{"formula": "K₂Na₃AuO₄", "sg": "C2/m", "case": "V_Na⁰ (site 1 of 2), 30-atom cell, from the pure elements", "xc": "r2SCAN", "E_f [eV]": 3.31}